1. SnPdNi2 (space group Fm-3m, No. 225): MACE-MPA-0 (machine-learned potential) volume per atom 14 A^3/atom
2. TiMgSnTe4 (space group R3m, No. 160): vdW-DF-C09 total magnetic moment per atom 0.0 Bohr magnetons per atom